formula & case & functional & remark & result \\
\hline
TiN(111) fully covered by F atoms sitting where the next N layer would be & H2 adsorbed, 0.93 nm² surface unit cell & r2SCAN+rVV10 & - & change in the cell's dipole moment on adsorption (positive if its positive end points outward) 0.00 e Å; change in work function on adsorption 0.00 eV; zero-point correction to the adsorption energy 0.03 eV; harmonic entropy of adsorption (250 °C, 1 bar) -45 J/(mol K) \\
amorphous SiO₂ surface with 4.1 F atoms per nm² & aniline adsorbed, 1.45 nm² surface unit cell & r2SCAN+rVV10 & one patch of a glass that a learned potential made; the slab has a lower form & change in the cell's dipole moment on adsorption (positive if its positive end points outward) 0.18 e Å; zero-point correction to the adsorption energy 0.03 eV; harmonic entropy of adsorption (250 °C, 1 bar) -169 J/(mol K) \\
bare W(110) slab & trimethylamine adsorbed, 1.13 nm² surface unit cell & r2SCAN+rVV10 & - & change in the cell's dipole moment on adsorption (positive if its positive end points outward) 0.68 e Å; change in work function on adsorption -1.10 eV; zero-point correction to the adsorption energy 0.05 eV; harmonic entropy of adsorption (250 °C, 1 bar) -167 J/(mol K) \\
bare Ru(0001) slab & H2 adsorbed on a full inhibitor layer of hexafluoroacetylacetone (enol) (bound by Hhfac → C5HO2F6* + ½ H2; 2.5 per nm²), 1.57 nm² surface unit cell & r2SCAN+rVV10 & the adsorbed molecule has a nearly broken bond & change in the cell's dipole moment on adsorption (positive if its positive end points outward) -0.01 e Å; change in work function on adsorption 0.01 eV; zero-point correction to the adsorption energy 0.11 eV; harmonic entropy of adsorption (250 °C, 1 bar) -116 J/(mol K) \\